DFT results

Zr2AuAg (P4mm) was studied in r2SCAN meta-GGA, where its resistivity times mean free path, ρλ (in the basal plane) equals 12.73 10⁻¹⁶ Ω m² and its resistivity times mean free path, ρλ (along c) equals 17.51 10⁻¹⁶ Ω m².
Within DFT (PBEsol), Nb (+2% biaxial strain parallel to (001)) is found to have a resistivity times mean free path, ρλ (in the basal plane) of 3.978 10⁻¹⁶ Ω m², a resistivity times mean free path, ρλ (along c) of 3.761 10⁻¹⁶ Ω m², an energy relative to the unstrained cell of 9.797 meV/atom and a mean in-plane stress, positive in tension of 3.780 GPa.
tetragonal ZnRhLaGe2 (I-4m2, tetragonal) was studied in DFT (PBEsol), where its resistivity times mean free path, ρλ (in the basal plane) equals 20.50 10⁻¹⁶ Ω m², its resistivity times mean free path, ρλ (along c) equals 14.06 10⁻¹⁶ Ω m², its Poisson's ratio (Hill average) equals 0.317 and its longitudinal speed of sound in a polycrystal equals 4.644 km/s.
rhombohedral AgPdLaMg (R3m, rhombohedral) was studied in r2SCAN meta-GGA, where its resistivity times mean free path, ρλ (in the basal plane) equals 11.61 10⁻¹⁶ Ω m² and its resistivity times mean free path, ρλ (along c) equals 30.48 10⁻¹⁶ Ω m².
Within DFT (PBEsol), tetragonal Ru2SrGeAs (I4mm, tetragonal) is found to have a resistivity times mean free path, ρλ (in the basal plane) of 21.28 10⁻¹⁶ Ω m², a resistivity times mean free path, ρλ (along c) of 11.99 10⁻¹⁶ Ω m², a Poisson's ratio (Hill average) of 0.237, a longitudinal speed of sound in a polycrystal of 4.827 km/s, a transverse speed of sound in a polycrystal of 2.835 km/s and an elastic Debye temperature of 352.9 K.
tetragonal InV2 (I4/mmm, tetragonal) (uniaxial strain ∥ [001]: +3%, transverse dimensions constant) was studied in r2SCAN meta-GGA, where its resistivity times mean free path, ρλ (in the basal plane) equals 9.043 10⁻¹⁶ Ω m², its energy relative to the unstrained cell equals 8.694 meV/atom and its uniaxial stress, positive in tension equals 5.686 GPa.
tetragonal Zn2AlIn (P4/mmm, tetragonal) (constrained to the InAlSn2 lattice) was studied in DFT (PBEsol), where its resistivity times mean free path, ρλ (in the basal plane) equals 6.994 10⁻¹⁶ Ω m² and its resistivity times mean free path, ρλ (along c) equals 9.320 10⁻¹⁶ Ω m².
Within DFT (PBEsol), tetragonal Ga3PdBa (I4mm, tetragonal) is found to have a resistivity times mean free path, ρλ (in the basal plane) of 10.91 10⁻¹⁶ Ω m², a resistivity times mean free path, ρλ (along c) of 20.85 10⁻¹⁶ Ω m², a Poisson's ratio (Hill average) of 0.307, a longitudinal speed of sound in a polycrystal of 3.885 km/s, a transverse speed of sound in a polycrystal of 2.050 km/s and an elastic Debye temperature of 246.3 K.
rhombohedral Ti2NP (R3m, rhombohedral) was studied in DFT (PBEsol), where its resistivity times mean free path, ρλ (in the basal plane) equals 51.58 10⁻¹⁶ Ω m², its resistivity times mean free path, ρλ (along c) equals 56.27 10⁻¹⁶ Ω m², its Poisson's ratio (Hill average) equals 0.217, its longitudinal speed of sound in a polycrystal equals 9.086 km/s, its transverse speed of sound in a polycrystal equals 5.460 km/s and its elastic Debye temperature equals 789.2 K.
Within DFT (PBEsol), tetragonal ScTe (P4/nmm, tetragonal) is found to have a resistivity times mean free path, ρλ (in the basal plane) of 13.34 10⁻¹⁶ Ω m², a resistivity times mean free path, ρλ (along c) of 41.04 10⁻¹⁶ Ω m² and an energy relative to the NiAs type structure of 42.53 meV/atom.
fluorite-type CoSi2 (Fm-3m) (+1% biaxial strain in the (111) plane) was studied in r2SCAN+rVV10, where its resistivity times mean free path, ρλ (in the basal plane) equals 9.402 10⁻¹⁶ Ω m², its resistivity times mean free path, ρλ (along c) equals 9.318 10⁻¹⁶ Ω m², its energy relative to the unstrained cell equals 2.957 meV/atom and its mean in-plane stress, positive in tension equals 3.745 GPa.
Within DFT (PBEsol), tetragonal CdCaSrBa2 (P4/mmm, tetragonal) is found to have a resistivity times mean free path, ρλ (in the basal plane) of 33.08 10⁻¹⁶ Ω m², a resistivity times mean free path, ρλ (along c) of 34.92 10⁻¹⁶ Ω m², a Poisson's ratio (Hill average) of 0.318, a longitudinal speed of sound in a polycrystal of 2.638 km/s, a transverse speed of sound in a polycrystal of 1.363 km/s and an elastic Debye temperature of 121.7 K.